compound, case, theory, remark, result
HNEt2 adsorbed on bare α-Al2O3(0001), "coverage 0.73 per nm², intact", r2SCAN+rVV10, -, shortest bond from adsorbate N to surface Al 1.97 Å; largest change in C-N bond length on adsorption 0.045 Å; largest change in C-H bond length on adsorption -0.013 Å
Ti(NMe2)4 adsorbed on bare NiAl(110), "coverage 1.08 per nm², intact", vdW-DF2, -, shortest bond from adsorbate N to surface Al 2.01 Å
SiMe2(NMe2)2 adsorbed on bare AlN(10-10), "molecular adsorbate, areal density 1.08 nm⁻²", r2SCAN+rVV10, "at best metastable, as a reacted form is lower in r2SCAN+rVV10", shortest bond from adsorbate N to surface Al 2.12 Å; largest change in Si-N bond length on adsorption 0.098 Å; largest change in C-N bond length on adsorption 0.056 Å; largest change in Si-C bond length on adsorption -0.025 Å
NH2 adsorbed on the bare (111) facet of Al, "molecular adsorbate, areal density 0.91 nm⁻²", r2SCAN+rVV10, -, shortest bond from adsorbate N to surface Al 2.00 Å; largest change in N-H bond length on adsorption -0.007 Å
CH3CH(CH3)NC(CH3)N on Al-terminated θ-CuAl2(001), -, rev-vdW-DF2, -, shortest N–Al bond length between adsorbate and surface 1.89 Å; longest C–C bond in the adsorbed species 1.53 Å; length of the longest C-N bond within the adsorbed species 1.48 Å
NH adsorbed on Al-terminated γ-TiAl(110), -, rev-vdW-DF2, -, shortest N–Al bond length between adsorbate and surface 2.06 Å; shortest N–Ti bond length between adsorbate and surface 2.12 Å; r(N–H) within the adsorbate 1.03 Å
CH3N adsorbed on the (110) facet of Al3Ta with Al as the terminating layer, -, rev-vdW-DF2, -, shortest N–Al bond length between adsorbate and surface 1.87 Å; shortest N–Ta bond length between adsorbate and surface 2.35 Å; r(C–H) within the adsorbate 1.10 Å; r(C–N) within the adsorbate 1.47 Å